Q: What does HSE06 ΔSCF on r²SCAN geometries give for a complex of interstitial copper and a carbon-on-oxygen substitution in monoclinic HfO2 (charge -1, on the O site with 4 Hf at 2.14 to 2.25 Å, atom: Cu with 3 O at 1.90 to 2.44 Å, 1 C at 1.92 Å and 5 Hf at 2.57 to 2.81 Å, part of the defect) (remark: such values missed their lab check, which had only other elements)?
A: The core-level Cu 2p binding-energy shift (relative to Cu on Hf's site at charge -3) is 2.88 eV.

Task: estimate the PBEsol ΔSCF on r²SCAN geometries result for a complex of interstitial lithium and a copper-on-gallium substitution in zincblende GaAs (charge -1, atom: Cu with 4 As at 2.32 to 2.42 Å and 1 Li at 2.38 Å, part of the defect) (remark: such values missed their lab check, which had only other elements; one k-point can split like atoms by about 0.3 eV).
Answer: core-level Cu 2p binding-energy shift (relative to Cu on Ga's site at charge -2) 0.44 eV